| crystal | symmetry | case | functional | remark | result |
|---|---|---|---|---|---|
| Ag2InGaTe4 | I-4 | - | HSE | - | net magnetization 0.00 μB/atom |
| InIrO4 | P2/c | - | r²SCAN | - | area-averaged γ of the equilibrium crystal shape (ECS) 1.15 J/m^2; proportion of the equilibrium particle surface occupied by the dominant facet type 31 %; Wulff shape flatness 1.19; elongation ratio of the Wulff shape 1.26; sphericity Ψ of the equilibrium particle shape 0.91; formation energy of a 5-nanometer particle -1.056 eV atom⁻¹ |
| Zr2ZnAl3 | Cmmm | - | r²SCAN | - | shear modulus 79 GPa; elastic modulus 190 GPa |
| Bi3SiS6 | P-1 | - | r2SCAN+rVV10 | - | E_form -0.46 eV atom⁻¹ |
| chalcopyrite MgSiAs2 | - | (110) surface plane | r²SCAN | on (110), C next to Si, H to As and Si | ΔE‡_diss(CH4*, r²SCAN) 1.53 eV; DFT-r2SCAN reaction barrier for CH4 dissociation starting from the free molecule and clean surface 1.396 eV; ETS for CH4 dissociation in r2SCAN 1.40 eV |
| InB15As8P8 | C2 | (001) surface plane | r²SCAN | may be polar | surface energy γ 1.49 J/m^2 |
| PbSnTeSe | R3m | - | HSE | - | calculated band-gap energy 0.43 eV |
| Li2PdF6 | P4_2/mnm | - | HSE | - | calculated direct gap Eg^dir 4.29 eV; calculated Eg (with SOC) 4.29 eV |
| Y4NS3 | I4/mmm | - | r²SCAN | - | area fraction of {001} facets in the Wulff shape 30.1 % |
| BaMo6O10 | Pnma | - | r2SCAN+U | - | calculated direct gap Eg^dir 1.16 eV |
| Hf2TiO6 | Pbcn | - | r²SCAN | - | density 8.08 g/cm3; energy above the convex hull of competing phases 22 meV per atom; energy of cohesion 7.45 eV atom⁻¹ |
| CdI2-type NiO2 | - | Ni-site Fe | the study of a defect (r2SCAN+rVV10, against HSE06's band edges) | - | defect formation energy at mid-gap under the most favorable growth conditions 0.55 eV |
| Er5Pt3 | P6_3/mcm | - | r²SCAN | - | V/N 22.8 Å³ per atom |
| epsilon-Ni3N | - | - | r²SCAN | - | compression modulus 222 GPa |
| Hf6CoBi2 | P-62m | - | r²SCAN | - | E_form -0.27 eV atom⁻¹ |
| NaPb4Se5 | Immm | - | r2SCAN+rVV10 | - | V/N 27.7 Å³ per atom |